Simulation summary

At the MACE-MPA-0 (machine-learned potential) level, Ti2Nb3CrN6 (P3m1) (remark: without LO-TO splitting) shows a top zone-centre optical mode of 545 cm^-1.
At the PET-OMat-S (machine-learned potential) level, FeNi5 (Cmmm, orthorhombic) (remark: without LO-TO splitting) shows a top zone-centre optical mode of 280 cm^-1.
At the PET-OMAD-S (machine-learned potential) level, Sn7Ge2Si5 (R3m) (remark: without LO-TO splitting) shows a top zone-centre optical mode of 434 cm^-1.
At the PET-MAD-S 1.6+D3(BJ) (machine-learned potential) level, ordered Cd0.5Zn0.5S0.75Se0.25 (R3m, rhombohedral) (remark: without LO-TO splitting) shows a top zone-centre optical mode of 336 cm^-1.
At the EAM (force field) level, FeCo5Pd (R3m) (remark: without LO-TO splitting) shows a top zone-centre optical mode of 302 cm^-1.
According to DFT (PBEsol), Sn3SeTe2 (I4/mmm) (on the lattice of Pb3SeTe2) (remark: without LO-TO splitting) has a top zone-centre optical mode of 95 cm^-1.
According to MACE-MPA-0 (machine-learned potential), BaY2FeO6 (R-3, rhombohedral) (remark: without LO-TO splitting) has a top zone-centre optical mode of 530 cm^-1.
At the HSE06+D3(BJ) level, C6H13ClN2 (Cmc2_1, orthorhombic) (remark: without LO-TO splitting) shows a top zone-centre optical mode of 3182 cm^-1.